Computed values

- Ba2AgCuTe2F2 (P-4m2), under 1 GPa: LDA atomic volume 21.8 Å³/atom
- SnBi2Te4 (R-3m): DD-r²SCANH calculated band gap 0.84 eV